Q: What does HSE06-D3(BJ)//r2SCAN+rVV10 give for the reaction Ni(HCOO)* + F* → Ni vacancy + NiF(HCOO)(g) at a top Ni atom (originally bonded to 5 F) on NiF₂(110) slab (1.20 nm² surface cell) (remark: not checked against measurements)?
A: The energy to desorb the etch product is 5.53 eV.

Task: estimate the LAK on r2SCAN geometries result for an O atom (bonded to 4 In; 3.31 Å from the defect) at an O vacancy (charge 0; the missing O was bonded to 4 In; nearest metals In at 1.7 Å, In at 2.0 Å, In at 2.3 Å, In at 2.7 Å and In at 3.4 Å) in amorphous In2O3 (remark: such values missed their lab check; a learned potential made the glass).
Answer: ¹⁷O C_Q 2.23 MHz

Task: estimate the r2SCAN+rVV10 result for Si2Cl6 adsorbed on bare Al(111) (coverage 0.91 per nm², intact) (remark: this method missed its lab check; partly dissociated, with a bond stretched by over 18%; at best metastable, as a reacted form is lower in r2SCAN+rVV10).
Answer: ΔE_ads (negative means binding) -1.10 eV

Q: What does G0W0@ωB97X-D3(BJ)//ωB97X-D3(BJ) give for gaseous CuH(acac) (name: (acetylacetonato)hydridocopper) (remark: not checked against measurements)?
A: The electron binding energy of occupied level 19, numbered downward from the highest with degenerate levels taken together is 13.9 eV, the electron binding energy of occupied level 20, numbered downward from the highest with degenerate levels taken together is 14.1 eV, the electron binding energy of occupied level 21, numbered downward from the highest with degenerate levels taken together is 14.4 eV, the electron binding energy of occupied level 22, numbered downward from the highest with degenerate levels taken together is 14.4 eV, the electron binding energy of occupied level 23, numbered downward from the highest with degenerate levels taken together is 14.5 eV and the electron binding energy of occupied level 24, numbered downward from the highest with degenerate levels taken together is 14.8 eV.